Computed values

Crystal & Symmetry & Method & Bulk resistivity at room temperature [μΩ·cm] \\
\hline
intermetallic HfMg & P4/nmm, No. 129 & r2SCAN & 16.5 \\
intermetallic PtPd2Cu & Cmmm, No. 65 & PBEsol & 6.2 \\
VNbP2 (vanadium niobium phosphide) & P-3m1, No. 164 & PBEsol & 29.9 \\
BaRu2Sb2 (barium ruthenium antimonide) & I4/mmm, No. 139 & r2SCAN & 33.3 \\
intermetallic SrMgPt2Ga4 & Amm2, No. 38 & PBEsol & 24.0 \\
intermetallic CaPtGa6 & P4/mmm, No. 123 & r2SCAN & 18.8 \\
Ti6AgTe2 (titanium silver telluride) & P-62m, No. 189 & r2SCAN & 67.5 \\
intermetallic TiZnIn2 & P4/mmm, No. 123 & PBEsol & 9.9 \\